Calculated properties

ωB97X-D3(BJ) predicts that the gas-phase protolysis SiH(N(CH3)2)3 + PH3 → CH3N(CH3)Si(N(CH3)2)(PH2)N(CH3)CH3 + H2 has an entropy of the singlet transition state relative to the separated reactants at 298 K and 1 bar of -160.7 J/(mol K) and a ΔZPE‡ (singlet, relative to separated reactants) of 3.4 kJ/mol.
ωB97X-D3(BJ) predicts that the gas-phase ligand exchange TaH3Cp2 + SiH3N(CH3)2 → TaH2(N(CH3)2)Cp2 + SiH4 has an entropy of the singlet transition state relative to the separated reactants at 298 K and 1 bar of -213.3 J/(mol K) and a ΔZPE‡ (singlet, relative to separated reactants) of 13.1 kJ/mol.
ωB97X-D3(BJ) gives the gas-phase reaction Ru(cyclo[CHCHCHCHN])(EtCp) + C6H5OH → Ru(OC6H5)(cyclo[CHCHCHCHN]) + EtCpH (second reactant: a molecular model of a phenolic hydroxyl; surface modeled: an oxidised carbon mask, or a resist; EtCpH: 1-ethylcyclopentadiene) an entropy of the singlet transition state relative to the separated reactants at 298 K and 1 bar of -186.6 J/(mol K) and a ΔZPE‡ (singlet, relative to separated reactants) of -12.8 kJ/mol.
ωB97X-D3(BJ) gives the gas-phase protolysis Ti(N(CH3)2)2Cl2 + HCOOH → Ti(N(CH3)2)2(HCOO)Cl + HCl an entropy of the singlet transition state relative to the separated reactants at 298 K and 1 bar of -180.1 J/(mol K) and a ΔZPE‡ (singlet, relative to separated reactants) of -8.1 kJ/mol.
ωB97X-D3(BJ) predicts that the gas-phase ligand exchange MoO2Cl2 + Ga(CH3)3 → MoO2(CH3)Cl + Ga(CH3)2Cl has an entropy of the singlet transition state relative to the separated reactants at 298 K and 1 bar of -183.4 J/(mol K) and a ΔZPE‡ (singlet, relative to separated reactants) of 5.8 kJ/mol.
ωB97X-D3(BJ) predicts that the gas-phase silylation MoOF4 + Si2Cl6 → MoO(SiCl3)F3 + SiCl3F has an entropy of the singlet transition state relative to the separated reactants at 298 K and 1 bar of -189.8 J/(mol K) and a ΔZPE‡ (singlet, relative to separated reactants) of 3.3 kJ/mol.
ωB97X-D3(BJ) predicts that the gas-phase silylation Ga(CH3)3 + Si2Cl6 → Ga(SiCl3)(CH3)2 + SiCl3CH3 has an entropy of the singlet transition state relative to the separated reactants at 298 K and 1 bar of -203.2 J/(mol K) and a ΔZPE‡ (singlet, relative to separated reactants) of 8.6 kJ/mol.
ωB97X-D3(BJ) predicts that the gas-phase protolysis BHCl2 + H2 → BH2Cl + HCl has an entropy of the singlet transition state relative to the separated reactants at 298 K and 1 bar of -109.5 J/(mol K) and a ΔZPE‡ (singlet, relative to separated reactants) of 13.7 kJ/mol.
ωB97X-D3(BJ) gives the gas-phase reaction WBr4F + HF → WBr3F2 + HBr a S(TS) − S(separated reactants) at 298 K and 1 bar on the doublet spin surface of -142.5 J/(mol K) and a ΔZPE‡ (doublet, relative to separated reactants) of -4.5 kJ/mol.
ωB97X-D3(BJ) predicts that the gas-phase reaction MoOCl4 + CH3CH2OH → MoO(CH3CH2O)Cl3 + HCl has an entropy of the singlet transition state relative to the separated reactants at 298 K and 1 bar of -173.3 J/(mol K) and a ΔZPE‡ (singlet, relative to separated reactants) of -8.1 kJ/mol.
ωB97X-D3(BJ) gives the gas-phase protolysis HfCl4 + PH3 → Hf(PH2)Cl3 + HCl an entropy of the singlet transition state relative to the separated reactants at 298 K and 1 bar of -128.5 J/(mol K) and a ΔZPE‡ (singlet, relative to separated reactants) of -3.7 kJ/mol.
ωB97X-D3(BJ) predicts that the gas-phase ligand exchange Ti(CH3)Cl3 + SiCl4 → TiCl4 + SiCl3CH3 has an entropy of the singlet transition state relative to the separated reactants at 298 K and 1 bar of -193.7 J/(mol K) and a ΔZPE‡ (singlet, relative to separated reactants) of 7.4 kJ/mol.
ωB97X-D3(BJ) predicts that the gas-phase reaction Al(CH3CH(CH3)O)(CH3)2 + Si(NH2)(OSiH3)3 → Al(CH3CH(CH3)O)(CH3)(NH2) + Si(CH3)(OSiH3)3 (second reactant: a molecular model of an amino group on oxide; surface modeled: silicon oxynitride) has an entropy of the singlet transition state relative to the separated reactants at 298 K and 1 bar of -279.4 J/(mol K) and a ΔZPE‡ (singlet, relative to separated reactants) of 14.7 kJ/mol.
ωB97X-D3(BJ) gives the gas-phase reaction GeCl4 + HBr → GeBrCl3 + HCl an entropy of the singlet transition state relative to the separated reactants at 298 K and 1 bar of -131.5 J/(mol K) and a ΔZPE‡ (singlet, relative to separated reactants) of -1.7 kJ/mol.
ωB97X-D3(BJ) gives the exchange reaction GaH2(CH3)(g) + AlH3(g) → GaH3(g) + AlH2(CH3)(g) an entropy of the singlet transition state relative to the separated reactants at 298 K and 1 bar of -153.9 J/(mol K) and a ΔZPE‡ (singlet, relative to separated reactants) of 13.8 kJ/mol.
ωB97X-D3(BJ) predicts that the gas-phase reaction Al(CH3)3 + CH3SH → Al(CH3S)(CH3)2 + CH4 has an entropy of the singlet transition state relative to the separated reactants at 298 K and 1 bar of -166.9 J/(mol K) and a ΔZPE‡ (singlet, relative to separated reactants) of 2.2 kJ/mol.